Calculated properties

rev-vdW-DF2 predicts that an ordered monolayer of the amine C6H7N (R-NH2 → RNH2*, R = phenyl) on clean Au(111) (4.58 molecules per square nanometre, with 2 in the computational cell) (remark: not checked against measurements; without the herringbone reconstruction; no molecule is bonded to the surface) has a reaction energy per molecule (from the uncoated surface and the gas, negative if favourable) of -0.79 eV and a reaction energy per area (from the uncoated surface and the gas, negative if favourable) of -3.6 eV/nm².
optB88-vdW on rev-vdW-DF2 geometries predicts that an ordered monolayer of the sulfonic acid C4H10O3S (R-SO3H → RSO3* + H*, R = butyl, H* on a surface anion) on bare (10-10)-oriented GaN surface (4.06 molecules per square nanometre, with 2 in the computational cell) (remark: not checked against measurements) has a reaction energy per molecule (from the uncoated surface and the gas, negative if favourable) of -3.99 eV.
BEEF-vdW on rev-vdW-DF2 geometries gives an ordered monolayer of the silanetriol C18H40O3Si (O-H* + R-Si(OH)3 → O-Si(OH)2R* + H2O, R = octadecyl) on hydroxylated monoclinic-phase HfO2 (-111) bearing 2.3/nm² terminal OH and 2.3/nm² bridging OH (4.58 molecules per square nanometre, with 2 in the computational cell) (remark: not checked against measurements; the silanes aren't cross-linked) a reaction energy per molecule (from the uncoated surface and the gas, negative if favourable) of -1.30 eV.
rev-vdW-DF2 predicts that an ordered monolayer of the alkyne C14H26 (R-C≡CH → RCC* + ½ H2, R = dodecyl) on bare RuAl(110) (5.32 molecules per nm², 2 per cell) (remark: not checked against measurements; r2SCAN+rVV10's magnetism here may be an artefact) has a reaction energy per molecule (from the uncoated surface and the gas, negative if favourable) of -2.93 eV, a reaction energy per area (from the uncoated surface and the gas, negative if favourable) of -15.6 eV/nm² and a work function of the uncoated surface of 4.94 eV.
optB88-vdW on rev-vdW-DF2 geometries predicts that an ordered monolayer of the thiol C4H10S (R-SH → RS* + H*, R = butyl, H* on a surface anion) on bare (10-10)-oriented AlN surface (3.24 molecules per square nanometre, with 1 in the computational cell) (remark: not checked against measurements) has a reaction energy per molecule (from the uncoated surface and the gas, negative if favourable) of -3.47 eV.
r2SCAN+rVV10 on rev-vdW-DF2 geometries gives an ordered monolayer of the amine C4H11N (R-NH2 → RNH2*, R = butyl) on bare Ag(111) (4.63 molecules per nm², 1 per cell) (remark: not checked against measurements) a reaction energy per molecule (from the uncoated surface and the gas, negative if favourable) of -0.78 eV and a work function of the uncoated surface of 4.53 eV.
optB88-vdW on rev-vdW-DF2 geometries gives an ordered monolayer of the carboxylic acid C7H6O2 (R-COOH → RCOO* + H*, R = phenyl, H* on a surface anion) on bare (110)-oriented RuO2 surface (5.1 molecules per square nanometre, with 2 in the computational cell) (remark: not checked against measurements; r2SCAN+rVV10's magnetism here may be an artefact; not every molecule is bonded to the surface; protons moved, so the layer isn't quite the equation's product; without spin, though the layer may be magnetic) a reaction energy per molecule (from the uncoated surface and the gas, negative if favourable) of -2.34 eV.
BEEF-vdW on rev-vdW-DF2 geometries gives an ordered monolayer of the alkyne C8H6 (R-C≡CH → RCC* + ½ H2, R = phenyl) on bare Ni(111) (3.85 molecules per nm², 2 per cell) (remark: not checked against measurements) a reaction energy per molecule (from the uncoated surface and the gas, negative if favourable) of -1.50 eV and a work function of the uncoated surface of 5.28 eV.
rev-vdW-DF2 predicts that an ordered monolayer of the carboxylic acid C5H10O2 (R-COOH → RCOO* + H*, R = butyl, H* on a surface anion) on unpassivated (110) face of rutile-structured TiO2 (3.49 molecules per square nanometre, with 2 in the computational cell) (remark: not checked against measurements; sensitive to the slab's thickness; protons moved, so the layer isn't quite the equation's product) has a reaction energy per molecule (from the uncoated surface and the gas, negative if favourable) of -1.90 eV and a reaction energy per area (from the uncoated surface and the gas, negative if favourable) of -6.6 eV/nm².
optB88-vdW on rev-vdW-DF2 geometries predicts that an ordered monolayer of the silanetriol C11H24O3Si (O-H* + R-Si(OH)3 → O-Si(OH)2R* + H2O, R = undec-10-enyl) on OH-terminated α-Al2O3(0001) with a bridging OH density of 15.3 nm⁻² (3.41 molecules per square nanometre, with 2 in the computational cell) (remark: not checked against measurements; the silanes aren't cross-linked) has a reaction energy per molecule (from the uncoated surface and the gas, negative if favourable) of -1.58 eV.
BEEF-vdW on rev-vdW-DF2 geometries gives an ordered monolayer of the alcohol C10H5F17O (R-OH → RO* + H*, R = 1H,1H,2H,2H-perfluorodecyl, H* on a surface anion) on clean wz-ZnO(10-10) surface (1.99 molecules per square nanometre, with 1 in the computational cell) (remark: not checked against measurements) a reaction energy per molecule (from the uncoated surface and the gas, negative if favourable) of -2.02 eV.
rev-vdW-DF2 gives an ordered monolayer of the alcohol C4H10O (R-OH → RO* + H*, R = butyl, H* on a surface anion) on bare hexagonal La2O3(0001) (3.74 molecules per square nanometre, with 2 in the computational cell) (remark: not checked against measurements; includes a rearrangement of the surface) a reaction energy per molecule (from the uncoated surface and the gas, negative if favourable) of -1.43 eV and a reaction energy per area (from the uncoated surface and the gas, negative if favourable) of -5.3 eV/nm².
rev-vdW-DF2 predicts that an ordered monolayer of the phosphonic acid C12H27O3P (R-PO(OH)2 → RPO3H* + ½ H2, R = dodecyl) on clean Ru(10-10) (3.49 molecules per square nanometre, with 2 in the computational cell) (remark: not checked against measurements) has a reaction energy per molecule (from the uncoated surface and the gas, negative if favourable) of -3.26 eV, a reaction energy per area (from the uncoated surface and the gas, negative if favourable) of -11.4 eV/nm² and a work function of the uncoated surface of 5.05 eV.
rev-vdW-DF2 predicts that an ordered monolayer of the alkyne C14H26 (R-C≡CH → RCC* + ½ H2, R = dodecyl) on clean Pt(111) (4.28 molecules per square nanometre, with 2 in the computational cell) (remark: not checked against measurements) has a reaction energy per molecule (from the uncoated surface and the gas, negative if favourable) of -2.18 eV, a reaction energy per area (from the uncoated surface and the gas, negative if favourable) of -9.3 eV/nm² and a work function of the uncoated surface of 5.99 eV.
BEEF-vdW on rev-vdW-DF2 geometries gives an ordered monolayer of the silanetriol C7H10O3Si (O-H* + R-Si(OH)3 → O-Si(OH)2R* + H2O, R = benzyl) on α-quartz SiO2(0001) with 9.7 geminal silanols per nm² (4.87 molecules per nm², 2 per cell) (remark: not checked against measurements; the silanes aren't cross-linked; includes a rearrangement of the surface) a reaction energy per molecule (from the uncoated surface and the gas, negative if favourable) of -0.22 eV.
BEEF-vdW on rev-vdW-DF2 geometries predicts that an ordered monolayer of the thiol C11H25NS (R-SH → RS* + ½ H2, R = 11-aminoundecyl) on clean Rh(111) (4.6 molecules per square nanometre, with 2 in the computational cell) (remark: not checked against measurements) has a reaction energy per molecule (from the uncoated surface and the gas, negative if favourable) of -2.14 eV and a work function of the uncoated surface of 5.36 eV.
r2SCAN+rVV10 on rev-vdW-DF2 geometries predicts that an ordered monolayer of C6H6O (R-OH → RO* + H*, R = phenyl, H* on a surface anion) on bare m-WO3(001) surface (1.84 molecules per square nanometre, with 1 in the computational cell) (remark: not checked against measurements; protons moved, so the layer isn't quite the equation's product) has a reaction energy per molecule (from the uncoated surface and the gas, negative if favourable) of -1.28 eV.
optB88-vdW on rev-vdW-DF2 geometries predicts that an ordered monolayer of the phosphonic acid C4H11O3P (R-PO(OH)2 → RPO3H* + ½ H2, R = butyl) on bare (100)-oriented TiC surface (4.29 molecules per square nanometre, with 2 in the computational cell) (remark: not checked against measurements) has a reaction energy per molecule (from the uncoated surface and the gas, negative if favourable) of -2.36 eV.
r2SCAN+rVV10 on rev-vdW-DF2 geometries gives an ordered monolayer of the carboxylic acid C12H22O2 (R-COOH → RCOO* + ½ H2, R = undec-10-enyl) on bare (100)-oriented TiN surface (3.2 molecules per square nanometre, with 2 in the computational cell) (remark: not checked against measurements) a reaction energy per molecule (from the uncoated surface and the gas, negative if favourable) of -3.24 eV and a work function of the uncoated surface of 2.79 eV.
rev-vdW-DF2 gives an ordered monolayer of the carboxylic acid C12H24O3 (R-COOH → RCOO* + H*, R = 11-hydroxyundecyl, H* on a surface anion) on unpassivated (110) face of rutile-structured SnO2 (2.33 molecules per square nanometre, with 1 in the computational cell) (remark: not checked against measurements; sensitive to the slab's thickness) a reaction energy per molecule (from the uncoated surface and the gas, negative if favourable) of -3.37 eV and a reaction energy per area (from the uncoated surface and the gas, negative if favourable) of -7.9 eV/nm².
r2SCAN+rVV10 on rev-vdW-DF2 geometries predicts that an ordered monolayer of the amine C6H7N (R-NH2 → RNH2*, R = phenyl) on clean Pd(111) (4.36 molecules per square nanometre, with 2 in the computational cell) (remark: not checked against measurements; r2SCAN+rVV10's magnetism here may be an artefact; not every molecule is bonded to the surface) has a reaction energy per molecule (from the uncoated surface and the gas, negative if favourable) of -1.25 eV.
rev-vdW-DF2 gives an ordered monolayer of the alkene C12H7F17 (Ge-H* + R-CH=CH2 → Ge-CH2CH2R*, R = 1H,1H,2H,2H-perfluorodecyl) on Ge(111) with a full monolayer of atomic H in atop positions (2.89 molecules per square nanometre, with 2 in the computational cell) (remark: not checked against measurements) a reaction energy per molecule (from the uncoated surface and the gas, negative if favourable) of -1.99 eV and a reaction energy per area (from the uncoated surface and the gas, negative if favourable) of -5.7 eV/nm².
r2SCAN+rVV10 on rev-vdW-DF2 geometries predicts that an ordered monolayer of the carboxylic acid C12H24O3 (R-COOH → RCOO* + ½ H2, R = 11-hydroxyundecyl) on clean Ir(111) (4.49 molecules per square nanometre, with 2 in the computational cell) (remark: not checked against measurements; a thicker slab probably binds a little more strongly) has a reaction energy per molecule (from the uncoated surface and the gas, negative if favourable) of -1.89 eV.
BEEF-vdW on rev-vdW-DF2 geometries predicts that an ordered monolayer of the thiol C4H10S (R-SH → RS* + H*, R = butyl, H* on a surface anion) on unpassivated (110) face of rutile-structured GeO2 (3.74 molecules per square nanometre, with 2 in the computational cell) (remark: not checked against measurements; sensitive to the slab's thickness) has a reaction energy per molecule (from the uncoated surface and the gas, negative if favourable) of -0.95 eV.